DFT results

Within HSE06, LiNbS3 (space group Amm2) is found to have a calculated band-gap energy of 0.8 eV.

Within HSE06, beta-tridymite SiO2 (space group No. 194) (sheared by +1.5% between the [11-20] and [0001] axes) is found to have a calculated band-gap energy of 7.2 eV. Measurements on unstrained SiO2 (phase not stated) find a band gap of 9.0 eV (300 K).